Calculated properties

Task: estimate the r2SCAN+rVV10 result for ZrO2:Ce (Pca2₁, Ce on 6.25% of cation sites) ((111) film, +1% epitaxial strain, one Zr30Ce2O64 SQS supercell) (remark: not checked against measurements).
Answer: εr^S (static, mean) 27.5, out-of-plane static dielectric constant at fixed strain 27.0, tr(ε∞)/3 5.18, clamped static relative permittivity along a (long axis) 22.9, clamped static relative permittivity along b 29.4 and low-frequency dielectric constant along [001], the polar axis, at constant strain 30.3

Q: What does r2SCAN+rVV10 give for tetragonal P42/nmc ZrO2 with Si substituting 6.25% of the cations (lattice-matched to the polar phase's (001) plane under 0% biaxial strain, own minimum-energy orientation, cation disorder from a single Zr30Si2O64 SQS) (remark: this method missed its lab check; the tetragonal cell is distorted, and is tetragonal only on average)?
A: The εr^S (static, mean) is 36.3, the static κ normal to the film at fixed strain, in-plane fourfold axis is 41.2, the minimum principal static dielectric constant (clamped, constant strain) is 19.1, the intermediate principal value of the clamped static dielectric tensor is 34.7 and the highest principal static k value at fixed strain is 55.1.

Q: What does GGA-PBEsol give for Y,Ta-codoped polar orthorhombic ZrO2 (Pca2₁) with 6.25% Y and 6.25% Ta on the cation sites ((001) film, +2% epitaxial strain, one Zr28Y2Ta2O64 SQS supercell) (remark: not checked against measurements)?
A: The εr^S (static, mean) is 29.7, the out-of-plane static dielectric constant at fixed strain is 30.2, the tr(ε∞)/3 is 5.49, the clamped static relative permittivity along a (long axis) is 24.2, the clamped static relative permittivity along b is 34.7 and the low-frequency dielectric constant along [001], the polar axis, at constant strain is 30.2.

Task: estimate the r2SCAN+rVV10 with PBEsol's Born charges and ε∞ result for anatase TiO2 with 5 Ge for Ti in 8 formula units (one quasi-random cell, stress-free, space group P2, the ideal anatase cell's axes a ≤ b, single domain at 0 K and fixed strain) (remark: this method missed its lab check).
Answer: average static dielectric constant 16.7, static dielectric tensor component εaa 18.2, zero-frequency dielectric constant for E ∥ b 18.2 and static dielectric tensor component εcc 13.6

Q: What does LDA give for Hf-alloyed CaTiO3 perovskite with 4 Hf on the Ti sublattice per 8 formula units (single SQS cell clamped at its stress-free shape and volume, P1 space group, pseudocubic setting with a ≤ b ≤ c, one domain, T = 0 K) (remark: the same calculation in r2SCAN+rVV10 missed its lab check; the cell is polar, so this may be a frozen ferroelectric's response; r2SCAN+rVV10 overestimates undoped CaTiO3's permittivity)?
A: The average static dielectric constant is 46.5, the static dielectric tensor component εaa is 55.4, the zero-frequency dielectric constant for E ∥ b is 46.4 and the static dielectric tensor component εcc is 37.7.

Task: estimate the GGA-PBEsol result for monoclinic (P21/c) Hf0.5Zr0.5O2 with Ce on 12.5% of the cation sites (clamped to the polar phase's (001) plane at +2% biaxial strain, in its own lowest orientation, one quasi-random Hf14Zr14Ce4O64 cell) (remark: not checked against measurements).
Answer: εr^S (static, mean) 21.2, εzz(0) at fixed strain, z along the film normal, long and twofold axes perpendicular to z 23.8, tr(ε∞)/3 5.40, minimum principal static dielectric constant (clamped, constant strain) 18.4, intermediate principal value of the clamped static dielectric tensor 21.3 and highest principal static k value at fixed strain 23.8

Q: What does GGA-PBEsol give for tetragonal P42/nmc Hf0.5Zr0.5O2 with Al substituting 12.5% of the cation sites and charge-compensating vacancies on 3.12% of the O sites (zero external stress, random alloy modelled by one Hf14Zr14Al4O62 SQS) (remark: the same calculation in r2SCAN+rVV10 missed its lab check; the tetragonal cell is distorted, and is tetragonal only on average)?
A: The εr^S (static, mean) is 26.2, the minimum principal static dielectric constant (clamped, constant strain) is 21.9, the intermediate principal value of the clamped static dielectric tensor is 26.6 and the highest principal static k value at fixed strain is 30.0.

Task: estimate the LDA result for Hf0.5Zr0.5O2:Ce (Pca2₁, Ce on 6.25% of cation sites) ((111) film, +2% epitaxial strain, one Hf15Zr15Ce2O64 SQS supercell) (remark: not checked against measurements).
Answer: εr^S (static, mean) 26.4, out-of-plane static dielectric constant at fixed strain 25.1, tr(ε∞)/3 5.49, clamped static relative permittivity along a (long axis) 22.5, clamped static relative permittivity along b 28.8 and low-frequency dielectric constant along [001], the polar axis, at constant strain 27.9

Task: estimate the GGA-PBEsol result for tetragonal P42/nmc Hf0.5Zr0.5O2 with Al and Ta substituting 3.12% and 3.12% of the cations, respectively (zero external stress, random alloy modelled by one Hf15Zr15AlTaO64 SQS) (remark: the same calculation in r2SCAN+rVV10 missed its lab check; the cell is held, and may deform if free; functionals disagree widely).
Answer: εr^S (static, mean) 65.1, minimum principal static dielectric constant (clamped, constant strain) 19.3, intermediate principal value of the clamped static dielectric tensor 64.1 and highest principal static k value at fixed strain 112.0

Task: estimate the LDA result for O-deficient monoclinic HfO2 (P21/c) with 1.56% of O sites vacant and uncompensated (in-plane lattice fixed to that of the (001)-oriented polar phase under 0% biaxial strain, own lowest-energy orientation, Hf32O63 supercell) (remark: not checked against measurements).
Answer: εr^S (static, mean) 17.6, clamped out-of-plane static dielectric constant with the long axis normal to the film and the 2-fold axis in-plane 14.5, tr(ε∞)/3 5.19, minimum principal static dielectric constant (clamped, constant strain) 14.2, intermediate principal value of the clamped static dielectric tensor 18.6 and highest principal static k value at fixed strain 19.9

Q: What does GGA-PBEsol give for tetragonal P42/nmc HfO2 with Be substituting 6.25% of the cation sites and charge-compensating vacancies on 3.12% of the O sites (zero external stress, random alloy modelled by one Hf30Be2O62 SQS) (remark: the same calculation in r2SCAN+rVV10 missed its lab check; the tetragonal cell is distorted, and is tetragonal only on average)?
A: The εr^S (static, mean) is 34.8, the minimum principal static dielectric constant (clamped, constant strain) is 22.1, the intermediate principal value of the clamped static dielectric tensor is 32.1 and the highest principal static k value at fixed strain is 50.3.

Task: estimate the r2SCAN+rVV10 result for oxygen-deficient ferroelectric o-phase Hf0.5Zr0.5O2 (Pca2_1), uncompensated, O-site vacancy fraction 1.56% ((001) film, +2% epitaxial strain, one Hf16Zr16O63 SQS supercell) (remark: not checked against measurements).
Answer: εr^S (static, mean) 25.2, out-of-plane static dielectric constant at fixed strain 25.7, tr(ε∞)/3 5.09, clamped static relative permittivity along a (long axis) 21.5, clamped static relative permittivity along b 28.3 and low-frequency dielectric constant along [001], the polar axis, at constant strain 25.7

Q: What does HSE give for P42/nmc-phase ZrO2 whose cation sites are 6.25% Nb and whose anion sites are 3.12% N (zero external stress, random alloy modelled by one Zr30Nb2O62N2 SQS) (remark: the same calculation in r2SCAN+rVV10 missed its lab check)?
A: The εr^S (static, mean) is 49.2, the minimum principal static dielectric constant (clamped, constant strain) is 19.1, the intermediate principal value of the clamped static dielectric tensor is 60.3 and the highest principal static k value at fixed strain is 68.1.

Q: What does HSE give for Gd,Nb-codoped polar orthorhombic ZrO2 (Pca2₁) with 12.5% Gd and 12.5% Nb on the cation sites (zero external stress, random alloy modelled by one Zr24Gd4Nb4O64 SQS) (remark: the polar phase is strongly distorted)?
A: The εr^S (static, mean) is 35.8, the clamped static relative permittivity along a (long axis) is 21.8, the clamped static relative permittivity along b is 34.6 and the low-frequency dielectric constant along [001], the polar axis, at constant strain is 50.9.

Task: estimate the LDA result for a (001) superlattice of anatase TiO2 and HfO2 (3 and 1 cation planes in turn, stress-free, space group P-421m, the ideal anatase cell's axes a ≤ b, single domain at 0 K and fixed strain) (remark: the same calculation in r2SCAN+rVV10 missed its lab check; functionals disagree on whether it's polar).
Answer: average static dielectric constant 474, static εr normal to the layers 19.6, static dielectric tensor component εaa 700, zero-frequency dielectric constant for E ∥ b 700 and static dielectric tensor component εcc 19.6

Q: What does r2SCAN+rVV10 give for tetragonal P42/nmc Hf0.5Zr0.5O2 with Ga substituting 12.5% of the cation sites and charge-compensating vacancies on 3.12% of the O sites (lattice-matched to the polar phase's (001) plane under +2% biaxial strain, own minimum-energy orientation, cation disorder from a single Hf14Zr14Ga4O62 SQS) (remark: this method missed its lab check; the tetragonal cell is distorted, and is tetragonal only on average)?
A: The εr^S (static, mean) is 27.0, the static κ normal to the film at fixed strain, in-plane fourfold axis is 28.7, the minimum principal static dielectric constant (clamped, constant strain) is 19.1, the intermediate principal value of the clamped static dielectric tensor is 27.9 and the highest principal static k value at fixed strain is 33.9.

Task: estimate the r2SCAN+rVV10 with PBEsol's Born charges and ε∞ result for Ba-alloyed SrTiO3 perovskite with 4 Ba on the Sr sublattice per 8 formula units (one quasi-random cell, (001) film clamped to the lattice of SrVO3, space group P42mc, pseudocubic axes a ≤ b, single domain at 0 K and fixed strain) (remark: this method missed its lab check; for one orientation of the dopants; the cell is polar, so this may be a frozen ferroelectric's response; omits the quantum motion that keeps real SrTiO3 non-polar).
Answer: average static dielectric constant 42.2, static out-of-plane permittivity 20.8, static dielectric tensor component εaa 52.9, zero-frequency dielectric constant for E ∥ b 52.9 and static dielectric tensor component εcc 20.8

Task: estimate the GGA-PBEsol result for rutile TiO2 with 4 Sc for Ti and 4 Sb for Ti in 8 formula units (lowest arrangement found, stress-free, space group Cmmm, the ideal rutile cell's axes a ≤ b, single domain at 0 K and fixed strain) (remark: the same calculation in r2SCAN+rVV10 missed its lab check; undoped rutile TiO2 comes out much too soft).
Answer: average static dielectric constant 15.0, static dielectric tensor component εaa 14.7, zero-frequency dielectric constant for E ∥ b 14.7 and static dielectric tensor component εcc 15.7

Q: What does r2SCAN+rVV10 with PBEsol's Born charges and ε∞ give for Zr-alloyed SrTiO3 perovskite with 1 Zr on the Ti sublattice per 4 formula units ((001) epilayer with 0% strain along both in-plane directions, space group P1, referred to pseudocubic axes a ≤ b, monodomain, constant strain, 0 K) (remark: this method missed its lab check; for one orientation of the dopants; the cell is polar, so this may be a frozen ferroelectric's response; omits the quantum motion that keeps real SrTiO3 non-polar)?
A: The average static dielectric constant is 77.7, the static out-of-plane permittivity is 49.4, the static dielectric tensor component εaa is 89.0, the zero-frequency dielectric constant for E ∥ b is 94.8 and the static dielectric tensor component εcc is 49.4.

Task: estimate the LDA result for rutile TiO2 with 1 Ti replaced by Si in a supercell of 8 formula units ((101) film coherently strained to RuO2, space group P-1, ideal rutile axes, single domain, T = 0 K, constant strain) (remark: the same calculation in r2SCAN+rVV10 missed its lab check; undoped rutile TiO2 comes out much too soft).
Answer: average static dielectric constant 93.4, static out-of-plane permittivity 108, static dielectric tensor component εaa 87.7, zero-frequency dielectric constant for E ∥ b 74.1 and static dielectric tensor component εcc 118

Task: estimate the r2SCAN+rVV10 result for tetragonal P42/nmc Hf0.5Zr0.5O2 with Si substituting 6.25% of the cations (lattice-matched to the polar phase's (111) plane under 0% biaxial strain, own minimum-energy orientation, cation disorder from a single Hf15Zr15Si2O64 SQS) (remark: this method missed its lab check; the tetragonal cell is distorted, and is tetragonal only on average).
Answer: εr^S (static, mean) 34.8, out-of-plane static permittivity at fixed strain, fourfold axis about 55° from the film normal 35.2, minimum principal static dielectric constant (clamped, constant strain) 18.7, intermediate principal value of the clamped static dielectric tensor 42.2 and highest principal static k value at fixed strain 43.4

Q: What does r²SCAN give for P21/c HfO2 co-doped with 12.5% Gd and 6.25% Ce on the cation sublattice, charge-compensated by vacancies on 3.12% of O sites (zero external stress, random alloy modelled by one Hf26Gd4Ce2O62 SQS)?
A: The εr^S (static, mean) is 18.9, the minimum principal static dielectric constant (clamped, constant strain) is 16.8, the intermediate principal value of the clamped static dielectric tensor is 18.8 and the highest principal static k value at fixed strain is 20.9.

Task: estimate the r²SCAN result for m-phase HfO2 (P21/c) with a titanium content of 37.5% of all cations (zero external stress, random alloy modelled by one Hf20Ti12O64 SQS).
Answer: εr^S (static, mean) 24.2, minimum principal static dielectric constant (clamped, constant strain) 17.4, intermediate principal value of the clamped static dielectric tensor 24.1 and highest principal static k value at fixed strain 31.2

Q: What does GGA-PBEsol give for tetragonal (P42/nmc) Hf0.25Zr0.75O2 with Ge on 3.12% of the cation sites (stress-free, one quasi-random Zr24Hf7GeO64 cell) (remark: the same calculation in r2SCAN+rVV10 missed its lab check)?
A: The εr^S (static, mean) is 47.6, the minimum principal static dielectric constant (clamped, constant strain) is 20.2, the intermediate principal value of the clamped static dielectric tensor is 60.8 and the highest principal static k value at fixed strain is 61.7.